Simulation summary

Crystal, Space group, Case, Functional, Remark, Result
InGaZnO4, P2/m, "interstitial N, Ga and Zn ordered in rows, charge 0, spin 1/2, about Cs symmetry", r2SCAN on HSE06 geometries, -, net spin on all the Ga atoms 0.00 electrons; net spin on all the In atoms 0.02 electrons; net spin on all the N atoms 0.74 electrons; net spin on all the O atoms 0.24 electrons; net spin on all the Zn atoms 0.00 electrons
beta-Ga2O3, "C2/m, no. 12", "Zn-S pair (Zn_{Ga}–S_{O}), 0 charge state, total spin 1/2, 4-fold coordinated Ga site (mean Ga–O distance 1.84 Å) and 3-fold coordinated O site (mean O–Ga distance 1.91 Å), approximate point group Cs", r2SCAN on HSE06 geometries, this charge is never the stable one, net spin on all the Ga atoms -0.01 electrons; net spin on all the O atoms 0.31 electrons; net spin on all the S atoms 0.67 electrons; net spin on all the Zn atoms 0.03 electrons